ordered Si0.5Ge0.5 in P6_3/mmc by r²SCAN+rVV10 (remark: doubtful: it includes the strain energy of another functional's geometry) -> E_f 0.45 eV per atom
RbLuO2 in R-3m by PBE0@PBE -> calculated electronic band gap 6.02 eV